## Nb$_2$LiNaBr$_{12}$ (Pc), 2D sheet, 2-layer slab
HSE06@PBE results
remark: doubtful
ionization potential (IP): 7.35 eV

## Al$_5$Ni$_2$IrRu$_2$(110) (P4mm), 8.4 Å thick
LDA results
remark: doubtful: it includes the strain energy of another functional's geometry
γ$_{surf}$: 2.30 J/m²

## Al$_2$GaIn$_3$As$_2$Sb$_4$ (C2)
MACE-MPA-0 (machine-learned potential) results
G$_H$: 15.76 GPa
VRH-averaged elastic modulus E: 42.80 GPa
maximum zone-centre vibrational frequency of the computational cell: 232.4 cm-1
Poisson's ratio (Voigt–Reuss–Hill average): 0.358
polycrystalline longitudinal elastic wave velocity v$_l$: 3.379 km/s
isotropic aggregate V$_S$: 1.590 km/s

## diamond-cubic Ge (Fd-3m), (111) surface, 9.8 Å film, hydrogen-capped
GGA-PBEsol results
ionization potential (IP): 4.47 eV

## Tl6TaNbSe8 (P-43m)
PET-MAD-S 1.6 (machine-learned potential) results
bulk modulus B$_0$: 22 GPa

## AlScN$_2$(11$\bar{2}$0) (R$\bar{3}$m), 9.1 Å thick
rev-vdW-DF2 results
electron affinity (EA): 3.10 eV

## GaInCuLiO$_4$ (P3m1)
PBE+D3 results
average volume per atom: 12.6 Å³ per atom

## TiHf$_3$O$_8$ (Fmm2), H$_\text{i}$ (q = 0), 24-atom host supercell
GGA-PBE results
total spin magnetic moment of the cell: 1 Bohr magnetons
largest single-site spin moment (m$_{max}$): 0.613 Bohr magnetons

## rocksalt zirconium nitride (Fm$\bar{3}$m), C$_\text{N}$, 1 of 16 replaced
r²SCAN results
a: 4.596 Å
⟨d$_{NN}$⟩ (dopant site, 6-fold coordination): 2.281 Å
per-atom volume change ΔV/V$_0$: 0.514 %

## CuAl$_2$ (P$\bar{3}$m1), Zn$_\text{Al}$, x_Zn = 5.56%
AM05 results
DOS within ~0.4 eV of E$_F$: 0.280 states/eV per atom

## WSTe (P$\bar{6}$m2)
HSEsol results
calculated ε(lowest unoccupied) − ε(highest occupied): 0.180 eV

## Al$_3$GaO$_6$ (Cm), V$_\text{Al}$ (q = 0) (site 3 of 3), 30-atom supercell, referenced to the pure elements
rSCAN results
remark: doubtful: it includes the strain energy of another functional's geometry
ΔE$_f$: 13.40 eV

## WGeSi (Cmmm), (010) surface, 12.0 Å film
GGA-PBEsol results
remark: doubtful
DOS within ~0.2 eV of E$_F$: 0.469 states/eV per atom

## CuAuCs$_6$O$_2$ (P$\bar{6}$m2), V$_\text{O}$ (q = 0), 30-atom supercell, referenced to the pure elements
MACE-MPA-0 (machine-learned potential) results
ΔE$_f$: 3.55 eV

## GaSb (gallium antimonide) (Pa$\bar{3}$), (001) slab, 7.5 Å thick
GGA-PBE results
average nearest-neighbor distance ⟨d$_{NN}$⟩: 2.659 Å
z$_{max}$ − z$_{min}$ of the slab's atomic positions: 6.251 Å
min. internuclear distance: 2.648 Å

## 3R-MoSe2 (R3m)
LDA results
average volume per atom: 19.3 Å³ per atom

## rhombohedral tungsten disulfide, 2D sheet, 5-layer slab
SevenNet-0+D3(BJ) (machine-learned potential) results
energy of cleavage: 0.53 J/m²

## NbTaLiNaO$_6$ (R3)
RPBE results
average electron effective mass: 1.22 m_e

## NiSi$_2$ (nickel disilicide) (Fm$\bar{3}$m), (111) slab, 15.7 Å thick
GGA-PBE results
average nearest-neighbor distance ⟨d$_{NN}$⟩: 2.339 Å
z$_{max}$ − z$_{min}$ of the slab's atomic positions: 13.93 Å
min. internuclear distance: 2.318 Å

## Sn$_2$Si$_6$C$_7$Ge (P3m1)
PET-OMAD-S (machine-learned potential) results
formation energy from the elements: 0.21 eV per atom

## Ge$_5$Si$_7$ (R3)
GFN1-xTB (tight binding) results
elastic stiffness constant C$_{13}$: 42.13 GPa
elastic stiffness constant C$_{33}$: 152.4 GPa
elastic stiffness constant C$_{44}$: 30.24 GPa

## Zn3SSe2 (P63mc), neutral Zn vacancy (next to 4 Se), 36-atom cell
GGA-PBE results
calculated largest spacing between adjacent energy levels near the Fermi level: 1.138 eV
calculated ε(lowest unoccupied) − ε(highest occupied): 0.000 eV

## In$_2$SeS (P$\bar{3}$m1), 2D sheet, 1-layer-thick film
LDA results
m$_h$* (harmonic average over directions): 3.849 m_e

## TlCsClI(110) (P4mm), 10.2 Å thick
GGA-PBEsol results
electron affinity (EA): 2.15 eV